{"compound": "reaction Hf(CH3O)(MeCp)2(CH3)(NH)* → Hf(CH3O)(MeCp)2(CH3)* + NH* on Hf/N-terminated HfN(100)", "method": "rev-vdW-DF2", "remark": "this method missed its lab check", "activation barrier from the adsorbed reactant [eV]": 1.67}
{"compound": "elementary step HCO* → CH* + O* on the Al/Cu-terminated η2-CuAl(001) surface, with cell axes ordered b < c < a", "method": "optB88-vdW//rev-vdW-DF2", "remark": "the same calculation in rev-vdW-DF2 missed its lab check", "activation barrier from the adsorbed reactant [eV]": 0.54}
{"compound": "reaction Ir(EtCp)(chd)* → Ir(cyclo[CH2CHCHCHCHCH])(EtCp)* + H* on Ir(211) precovered with 7.7 NH per nm²", "system": "1.82 nm² cell, chd: 1,3-cyclohexadiene", "method": "rev-vdW-DF2", "remark": "this method missed its lab check on clean surfaces' barriers; an adsorbate's ring lies on the surface, and has nearly left its metal", "activation barrier from the adsorbed reactant [eV]": 0.75}
{"compound": "reaction MoCp2Cl2* → Mo(cyclo[CCHCHCHCH])CpCl2* + H* on Mo(110) precovered with 24.0 B per nm²", "system": "1.75 nm² cell", "method": "RPBE//rev-vdW-DF2", "remark": "the barrier may be too high, as the path starts above the reactants' lowest state; the search may have missed a lower arrangement of the layer; further bonds break past the saddle", "activation barrier from the adsorbed reactant [eV]": 1.37, "energy of the transition state relative to the gas-phase reactant [eV]": 0.71}